Ba₃GeSe₄ (Pm3̄m) / PBEsol / incompressibility: 43 GPa
Hf₂TiNb₂N₅ (Immm) / MACE-MPA-0 (machine-learned potential) / incompressibility: 256 GPa
Zr₃Ti₃WN₇ (Cm) / MACE-MPA-0 (machine-learned potential) / incompressibility: 241 GPa
rock-salt indium phosphide (Fm3̄m) / PBEsol / incompressibility: 85 GPa; vs lab value: bulk modulus 130 GPa (6-coordinate, high-pressure phase)